Simulation summary

Cu3Ga3SiSe8 [P-4]
functional: r2SCAN
splitting of the top two valence bands: 0.00 eV

Ti2PdPtCu2In2 [P-4m2]
functional: r2SCAN
ε_1 at 633 nm: 3.4
imaginary part of the dielectric function at 633 nm: 14

orthorhombic CaAuZnGa2 [Imm2]
functional: r2SCAN
electric field gradient V_zz at Ca: 1.92 ×10²¹ V/m²
quadrupole asymmetry parameter for calcium: 0.06
absolute value of the nuclear quadrupole coupling constant of calcium: 1.89 MHz
position of the highest-frequency peak in the calcium NQR spectrum: 0.405 MHz
electric field gradient V_zz at Zn: -1.51 ×10²¹ V/m²
quadrupole asymmetry parameter for zinc: 0.61

triclinic Cs2TiP4O13 [P-1]
functional: r2SCAN
elastic stiffness constant C44: 10.0 GPa
elastic stiffness constant C55: 18.5 GPa
elastic stiffness constant C66: 25.3 GPa
elastic stiffness constant C14: 6.1 GPa
elastic stiffness constant C15: -10.8 GPa
elastic stiffness constant C16: -10.3 GPa

Ca2In6Sn [P-3m1]
functional: r2SCAN
ε_1 at 633 nm: -13
imaginary part of the dielectric function at 633 nm: 21

trigonal NiPd7Pt4 [P-3m1]
functional: r2SCAN
N(E_F): 1.34 per eV per atom

orthorhombic Y7C2Bi3 [Cmmm]
functional: r2SCAN+rVV10
theoretical band gap with SOC: 0.00 eV

monoclinic Ba2MgIn2Bi4 [C2/m]
functional: r2SCAN+rVV10
CIELAB lightness L*: 75
redness (a*): -1
b*: 1
CIE 1976 a,b chroma: 2